r2SCAN0 predicts that Mg$_7$ZnSc$_{16}$O$_{32}$ [P-43m] has a crystal density of 3.69 g cm⁻³ and an energy relative to competing phases of 49 meV/atom.
r2SCAN+rVV10 gives CuMgGaTe$_3$ [Cm] a crystal density of 5.15 g cm⁻³, an energy relative to competing phases of 38 meV/atom and an atomisation energy per atom of 3.27 eV/atom.
r2SCAN gives V$_3$Te$_4$ [C2/m] a crystal density of 6.42 g cm⁻³, an energy relative to competing phases of 0 meV/atom, an atomisation energy per atom of 3.89 eV/atom and a DOS at E$_F$ of 0.60 per eV per atom.
r2SCAN gives MgCo$_2$(PO$_4$)$_2$ [P2$_1$/c] a crystal density of 3.47 g cm⁻³, an energy relative to competing phases of -13 meV/atom and an atomisation energy per atom of 5.35 eV/atom.